Q: What does DFT (LDA) give for a S dopant on an O site (S_O) (4-fold site) in Ca2ZnO3 in Cmc21, no. 36 (site fraction 1/24)?
A: The calculated widest DOS gap near the Fermi level E_F is 2.157 eV and the calculated electronic gap between occupied and empty levels is 2.157 eV.

Task: estimate the hybrid DFT (HSE06) result for the (110) surface of Au5AgZn4 in P4/mmm (4.3 Å film) (remark: doubtful).
Answer: work function φ 4.4 eV

Task: estimate the v2-sregTM result for Ti4P3 in I-43d, no. 220.
Answer: electronic density of states near the Fermi level (within about 0.4 eV) 0.689 states/eV per atom

Task: estimate the vdW-DF3-opt1 result for Hf2TiC2 in C2/m, no. 12 (remark: doubtful: it includes the strain energy of another functional's geometry).
Answer: formation energy per atom -0.9 eV/atom

Task: estimate the DFT (r2SCAN) result for a Cl dopant on a S site (Cl_S) (site 2 of 2) in Ca2Y3S6 in C2/m, no. 12 (site fraction 1/18).
Answer: electronic density of states near the Fermi level (within about 0.4 eV) 0.293 states/eV per atom

Task: estimate the PET-MAD-S 1.6+D3(BJ) (machine-learned potential) result for CuZnGaSe3(0 1 0) surface in Cm, no. 8 (d_slab = 5.9 Å).
Answer: γ_surf 0.6 J/m^2

Q: What does DFT (r2SCAN) give for Sr2CaZn9(1 0 0) surface in C2/m, no. 12 (d_slab = 13.5 Å)?
A: The electronic density of states near the Fermi level (within about 0.2 eV) is 0.476 states/eV per atom.

Task: estimate the r2SCAN+D3(BJ)-ATM result for the neutral Sb vacancy (V_Sb) (9-fold site) in Cs3KAg2Sb2 in Pm, no. 6 (32-atom cell, chemical potentials of the pure elements).
Answer: defect formation energy 3.0 eV

Q: What does HSE03 give for beta-barium fluorozirconate(1 1 0) surface (d_slab = 9.5 Å)?
A: The calculated lowest direct bandgap is 8.283 eV.

Q: What does hybrid DFT (HSE06) give for Sr2ScO3F(1 0 0) surface in P4/nmm, no. 129 (d_slab = 4.0 Å)?
A: The γ_surf is 0.7 J/m^2.

Task: estimate the HSEsol result for VNi2Ga(1 0 0) surface in I4/mmm, no. 139 (d_slab = 5.9 Å).
Answer: work function φ 4.6 eV

Q: What does hybrid DFT (HSE06) give for Ni substituting for Ga in Ga2Se2Te in I41md (1 in 16)?
A: The net spin magnetization integrated over the cell is 1 μ_B and the largest single-site spin moment (m_max) is 1.379 μ_B.